Computed values

Crystal; measured; Theory; Static relative permittivity
zinc-blende AlSb; static permittivity 11 (zincblende); r²SCAN; 11.5